DFT results

Task: estimate the rev-vdW-DF2 result for the band of the up-and-down vibration of H bonded to three Cu (one mode per cell) at the reacting site after the step EtSH → SEt* + H* (EtSH dissociates at a bond to H) on bare Cu(111) (0.9 nm² cell) (remark: not checked against measurements; the product may have lower forms).
Answer: absolute IR intensity A per cell (E-field perpendicular to the surface) 0.5 km/mol

Q: What does r²SCAN + transition-state theory with a kT/h prefactor give for a Si dangling bond (backed by one Ge, one O and one Si) near the interface of HfO$_{2}$/SiO$_{2}$ on Si$_{0.75}$Ge$_{0.25}$(001) strained to Si (0.6 Å into the Si0.75Ge0.25 from interface 1, the upper (001) face of Si0.75Ge0.25 against SiO2, total charge 0, reaction: Si• + H2 → Si-H + H) (remark: one path at one site in one model; the released atom ends up bonded, not free; the same calculation in HSE06 missed its lab check)?
A: The log10(k$_{f}$/s⁻¹) with zero-point energy correction at 125 °C is 4.0 and the log10(k$_{f}$/s⁻¹) with zero-point energy correction at 400 °C is 7.8.

Task: estimate the hybrid DFT (HSE06) result for the arsenic–gallium complex (As$_{\mathrm{Si}}$–Ga$_{\mathrm{Si}}$) in diamond cubic elemental silicon (lowest-energy structure taken separately for each charge).
Answer: triply degenerate eigenvalue of the elastic dipole tensor (q = 0, > 0 for dilatation of the crystal) 3.3 eV

Task: estimate the HSE06 on r²SCAN+rVV10 geometries result for a free-standing (001) film of 8 cation layers cut from tetragonal (P42/nmc) HfO2 (indexed on a 3.6 × 3.6 × 5.2 Å cell, with 2 × (O replaced by 2 F) on each face per 25 Å² cell) (remark: not checked against measurements).
Answer: ΔE$_{bulk}$ of the parent phase relative to the m-phase (P21/c) 154.7 meV per cation